1. self-trapped holes (a peroxide at charge +2) in amorphous InGaZnO4 of low density (4.75 g/cm³), on atoms within a few Å of an O site at the top of the valence band, originally bonded to Zn at 1.85 Å, Zn at 1.91 Å, In at 2.08 Å: HSE06 hybrid DFT (remark: a learned potential made the glass; not checked against measurements, and a related check on crystals missed; a single hole may be bound too weakly; one site in one model; includes a lasting rearrangement of the glass) effective correlation energy U -0.27 eV